Simulation summary

the aqueous cleavage of the Si-N bond of Si(CH3)3-NHSiH3 (a cluster model of SiCN) by HO2⁻ (keeping its O-O bond), 3 further explicit waters, etchant at 1 mol/L, an alternative to the lowest path found, associative path / PBE0-D3(BJ)/SMD//B3LYP-D4 (remark: this method missed its lab check; ωB97M-V's Si-N barriers are far below those from measured etch rates) / maximum Gibbs energy rise from the reactants or any minimum to a later transition state at 25 °C 96.4 kJ/mol
the aqueous cleavage of the Ti-N bond of Ti(NH2)3-NHTi(NH2)3 (a cluster model of a nitrogen-rich nitride of Ti) by HF with H3O⁺, 3 further explicit waters, etchant at 1 mol/L, its parts already together, a path on which the metal first binds the new group / ωB97M-V/C-PCM//B3LYP-D4 (remark: this method missed its lab check; the metal has fewer neighbors than in many solids, so may react far more easily than its film; the metal may hold too few waters; ωB97M-V's barriers on metals are below measured ones; forms with a further bridge, which can be much lower, were left out) / maximum Gibbs energy rise from the reactants or any minimum to a later transition state at 25 °C 51.6 kJ/mol / log10(k_Eyring/s⁻¹) per bond at 25 °C with 1 mol/L pre-associated etchant 3.8
aqueous H2O2 oxidation of Si–H in Si(SiH3)2(OH)-H with HF present, a cluster model of Si, 3 additional explicit water molecules, 1 M preassociated etchant, stepwise oxidation / PBE0-D3(BJ)/SMD//B3LYP-D4 (remark: this method missed its lab check) / maximum Gibbs energy rise from the reactants or any minimum to a later transition state at 25 °C 92.3 kJ/mol / log10(k_Eyring/s⁻¹) per bond at 25 °C with 1 mol/L pre-associated etchant -3.4
HO2⁻-mediated oxidation of the Si-Si bond of Si(OH)3-Si(SiH3)(GeH3)2 (cluster model for SiGe) in water, 1 M etchant, +3 explicit H2O, multi-step oxidation / ωB97M-V/SMD//B3LYP-D4 (remark: this method missed its lab check) / maximum Gibbs energy rise from the reactants or any minimum to a later transition state at 25 °C 35.0 kJ/mol / log10 of the Eyring rate constant per bond (s⁻¹) at 25 °C and 1 M etchant 6.7 / log k2 (Eyring, per bond, k2 in M⁻¹ s⁻¹, 25 °C, infinite dilution) 9.9
the aqueous cleavage of the Si-Ge bond of SiH(GeH3)F-GeH3 (a cluster model of SiGe) by OH⁻, 3 further explicit waters, etchant at 1 mol/L, associative path / PBE0-D3(BJ)/SMD//B3LYP-D4 (remark: this method missed its lab check; ωB97M-V's barriers for Ge and SiGe are far above those from measured etch rates) / maximum Gibbs energy rise from the reactants or any minimum to a later transition state at 25 °C 34.5 kJ/mol / log10 of the Eyring rate constant per bond (s⁻¹) at 25 °C and 1 M etchant 6.7
oxidation of the Si-Si linkage in Si(OH)3-SiH2SiH3 (a molecular model of silicon) in aqueous media with H2O2 as the oxidant, 1 M etchant, +3 explicit H2O, multi-step oxidation / ωB97M-V/SMD//B3LYP-D4 (remark: this method missed its lab check) / maximum Gibbs energy rise from the reactants or any minimum to a later transition state at 25 °C 107.4 kJ/mol / log10 of the Eyring rate constant per bond (s⁻¹) at 25 °C and 1 M etchant -6.0 / log k2 (Eyring, per bond, k2 in M⁻¹ s⁻¹, 25 °C, infinite dilution) -6.0
Si–O bond cleavage in SiF3-OSi(OH)3 (SiO2 cluster model) by HO2⁻ in aqueous solution with the anion's O–O bond left intact, microsolvated by 3 extra waters, 1 mol/L etchant, associative route, not the most favorable path found / r2SCAN-D4/SMD//B3LYP-D4 (remark: this method missed its lab check; the vibrations don't confirm a saddle) / maximum Gibbs energy rise from the reactants or any minimum to a later transition state at 25 °C 41.6 kJ/mol
neutral aqueous hydrolysis of SiF3–OSiH3 (a cluster mimicking SiO2) at the Si–O bond, +6 explicit H2O, pure H2O, associative, not the lowest path found / ωB97M-V/SMD//B3LYP-D4 (remark: this method missed its lab check; rough, as a constrained structure stands in for a saddle) / maximum Gibbs energy rise from the reactants or any minimum to a later transition state at 25 °C 31.7 kJ/mol
reaction of HF2⁻(aq) with the low-k SiOCH model cluster Si(CH3)(OH)2-OSiH3 that cleaves the Si–O bond, cluster-continuum, 1 added explicit waters, etchant at 1 M, addition–elimination via an adduct / ωB97M-V/SMD//B3LYP-D4 (remark: this method missed its lab check; with so few waters the barrier may be far off) / maximum Gibbs energy rise from the reactants or any minimum to a later transition state at 25 °C 52.6 kJ/mol / log10 of the Eyring rate constant per bond (s⁻¹) at 25 °C and 1 M etchant 3.6 / log k2 (Eyring, per bond, k2 in M⁻¹ s⁻¹, 25 °C, infinite dilution) 3.6
cleavage of the Si–Ge bond by aqueous OH⁻ in the Si(SiH3)2(OH)-GeH3 cluster model of SiGe, plus 3 explicit H2O, etchant conc. 1 M, proceeding associatively / r2SCAN-D4/SMD//B3LYP-D4 (remark: this method missed its lab check; ωB97M-V's barriers for Ge and SiGe are far above those from measured etch rates) / maximum Gibbs energy rise from the reactants or any minimum to a later transition state at 25 °C 52.1 kJ/mol / log10 of the Eyring rate constant per bond (s⁻¹) at 25 °C and 1 M etchant 3.7
neutral aqueous hydrolysis of SiF3–NHCH3 (a cluster mimicking SiCN) at the Si–N bond, associative mechanism, in pure water, 3 extra water molecules treated explicitly / r2SCAN-D4/SMD//B3LYP-D4 (remark: this method missed its lab check; ωB97M-V's Si-N barriers are far below those from measured etch rates) / maximum Gibbs energy rise from the reactants or any minimum to a later transition state at 25 °C 45.8 kJ/mol / lg(k/s⁻¹) per bond from Eyring theory in pure H2O at 25 °C 4.8
Sn–O bond cleavage in Sn(OH)3-OSn(OH)3 (a cluster model of SnO2) by H3PO4 in aqueous solution, with 4 extra explicit water molecules and 1 M etchant, route where the new group first attaches to the metal / PBE0-D3(BJ)/SMD//B3LYP-D4 (remark: this method missed its lab check; rough, as its top isn't a saddle; the metal has fewer neighbors than in many solids, so may react far more easily than its film; the metal may hold too few waters; ωB97M-V's barriers on metals are below measured ones; forms with a further bridge, which can be much lower, were left out) / maximum Gibbs energy rise from the reactants or any minimum to a later transition state at 25 °C 36.9 kJ/mol / log10 of the Eyring rate constant per bond (s⁻¹) at 25 °C and 1 M etchant 6.3
Ge–H bond of the Ge cluster GeH2(GeH3)–H oxidized by aqueous H2O2 in the presence of HCl, 3 more explicit waters, c(etchant) = 1 mol/L, etchant preassembled, oxidation in one step / LC-ωPBE-D3(BJ)/SMD//B3LYP-D4 (remark: this method missed its lab check; B3LYP-D4 and ωB97M-V disagree, so the saddle may be misplaced; ωB97M-V's barriers for Ge and SiGe are far above those from measured etch rates) / maximum Gibbs energy rise from the reactants or any minimum to a later transition state at 25 °C 149.3 kJ/mol / log10(k_Eyring/s⁻¹) per bond at 25 °C with 1 mol/L pre-associated etchant -13.4
oxidation of the Ga–As bond in the GaAs cluster model GaCl2(H2O)-AsH2 by Br2 in aqueous solution, 1 M etchant, +3 explicit H2O, multi-step oxidation / ωB97M-V/C-PCM//B3LYP-D4 (remark: this method missed its lab check; the metal has fewer neighbors than in many solids, so may react far more easily than its film; the metal may hold too few waters; ωB97M-V's barriers on metals are below measured ones) / maximum Gibbs energy rise from the reactants or any minimum to a later transition state at 25 °C 2.7 kJ/mol / log10 of the Eyring rate constant per bond (s⁻¹) at 25 °C and 1 M etchant 12.3
aqueous cleavage of the Si-O bond of Si(CH3)2-O in the ring Si(CH3)2O(SiH2O) (a cluster model of a low-k organosilicate) by F⁻, plus 3 explicit H2O, etchant conc. 1 M, proceeding associatively / ωB97M-V/SMD//B3LYP-D4 (remark: this method missed its lab check) / maximum Gibbs energy rise from the reactants or any minimum to a later transition state at 25 °C 34.7 kJ/mol / log10 of the Eyring rate constant per bond (s⁻¹) at 25 °C and 1 M etchant 6.7 / log k2 (Eyring, per bond, k2 in M⁻¹ s⁻¹, 25 °C, infinite dilution) 6.7
water attack that cleaves the Ge–N bond of the oxidized germanium nitride surface model GeF3-NHGe(OH)3 in an aqueous medium, associative mechanism, in pure water, 3 extra water molecules treated explicitly / ωB97M-V/C-PCM//B3LYP-D4 (remark: this method missed its lab check) / maximum Gibbs energy rise from the reactants or any minimum to a later transition state at 25 °C 29.4 kJ/mol / lg(k/s⁻¹) per bond from Eyring theory in pure H2O at 25 °C 7.6